First-principles data

crystal, functional, r_V–N (new bond in product 1) [Å], Mayer bond order of the new V-N bond in the first product, net atomic charge of V in the first product by Hirshfeld partitioning [e], "H-Cl distance (new bond, second product) [Å]", Mayer bond order of the new H-Cl bond in the second product
the gas-phase protolysis VCl4 + HN(CH3)2 → V(N(CH3)2)Cl3 + HCl, ωB97X-D3(BJ), 1.77, 1.28, 0.35, 1.28, 0.99